BiInTeSe in R-3m by r2SCAN+rVV10 → shear modulus 24 GPa, Young's modulus 59 GPa
ZnGaBiSe in P3m1, #156 by r2SCAN+D4 → shear modulus 26 GPa, Young's modulus 66 GPa
Sc3WO6 in R32, #155 by r2SCAN+U → shear modulus 75 GPa, Young's modulus 199 GPa
U2Os3Ir in P63/mmc by DFT (r2SCAN) → shear modulus 21 GPa, Young's modulus 60 GPa
GdY3COCl4 in P3m1, #156 by DFT (r2SCAN) → shear modulus 16 GPa, Young's modulus 39 GPa
ThCoSn in P-62m, #189 by DFT (PBEsol) → shear modulus 54 GPa, Young's modulus 143 GPa
Y2FeRuC2 in Pmmm by DFT (r2SCAN) → shear modulus 65 GPa, Young's modulus 168 GPa
ZnSiO3 (zinc metasilicate) in C2/c, #15 by DFT (r2SCAN) → shear modulus 56 GPa, Young's modulus 147 GPa